AlAg [P3m1]
functional: PBEsol
resistivity at 300 K: 9.0 μΩ cm

AlB2-type TiB2
functional: PBEsol
resistivity at 300 K: 6.5 μΩ cm
expt.: resistivity 7 μΩ cm